Simulation summary

## Zn2OSe (I-42d)
strained cells' stresses (r²SCAN) results
longitudinal modulus, as AMSET was given it: 145 GPa

## wolframite indium orthotantalate
strained cells' stresses (r²SCAN) results
longitudinal modulus, as AMSET was given it: 291 GPa

## ZnCu2GeTeS3 (P1), temperature: 600, bands: hse06, carriers: electrons, doping: 19
strained cells' stresses (r²SCAN) results
longitudinal modulus, as AMSET was given it: 118 GPa

## In2Ag2Te3S (C2), temperature: 600, bands: hse06, carriers: electrons, doping: 19
strained cells' stresses (r²SCAN+rVV10) results
longitudinal modulus, as AMSET was given it: 63 GPa

## BeCdS2 (Pna2_1)
strained cells' stresses (r²SCAN+rVV10) results
longitudinal modulus, as AMSET was given it: 124 GPa

## ordered SnTe0.25S0.75 (Pm), temperature: 600, bands: hse06, carriers: electrons, doping: 19
strained cells' stresses (r²SCAN+rVV10) results
longitudinal modulus, as AMSET was given it: 58 GPa

## PbLa2Te4 (I-42d)
strained cells' stresses (r²SCAN+rVV10) results
longitudinal modulus, as AMSET was given it: 81 GPa

## Lu3CuGeSe7 (P63)
strained cells' stresses (r²SCAN+rVV10) results
longitudinal modulus, as AMSET was given it: 101 GPa

## ordered BeTe0.75Se0.25 (P-43m), temperature: 300, carriers: electrons, doping: 19
strained cells' stresses (r²SCAN+rVV10) results
longitudinal modulus, as AMSET was given it: 126 GPa

## VZn2N3 (Cmc2_1)
strained cells' stresses (r²SCAN) results
longitudinal modulus, as AMSET was given it: 260 GPa

## cadmium(II) telluride (CdTe), temperature: 600, bands: hse06, carriers: electrons, doping: 19
strained cells' stresses (r²SCAN+rVV10) results
longitudinal modulus, as AMSET was given it: 61 GPa

## chalcopyrite copper indium ditelluride
strained cells' stresses (r²SCAN+rVV10) results
longitudinal modulus, as AMSET was given it: 81 GPa

## rock-salt MgS (Fm-3m)
strained cells' stresses (r²SCAN+rVV10) results
longitudinal modulus, as AMSET was given it: 162 GPa

## dialuminum triselenide (Al2Se3) (Cc)
strained cells' stresses (r²SCAN) results
longitudinal modulus, as AMSET was given it: 63 GPa

## Zn2Si2SbAs3 (C2), temperature: 600, bands: hse06, carriers: holes, doping: 19
strained cells' stresses (r²SCAN) results
longitudinal modulus, as AMSET was given it: 129 GPa

## Au4GeO4 (P42/n)
strained cells' stresses (r²SCAN) results
longitudinal modulus, as AMSET was given it: 100 GPa